Calculated properties

We ran GLLB-SC on alpha-B2O3 (ε_[0001] = -3%, uniaxial) and found that its theoretical E_g^dir is 11.21 eV. We ran HSE on orthorhombic CdCu2SiSe2Te2 in Fmm2 (-2.25% (100) biaxial strain) and found that its theoretical E_g^dir is 1.184 eV, its total energy per atom referenced to zero strain is 8.502 meV per atom and its average in-plane normal stress (+ tensile, − compressive) is -2.327 GPa. We ran HSE on trigonal ScGe2InTe5 in P3m1 and found that its theoretical E_g^dir is 1.050 eV. When Pb3Sn2CdTe6 in C2/m is calculated with HSE, the theoretical E_g^dir is 0.933 eV.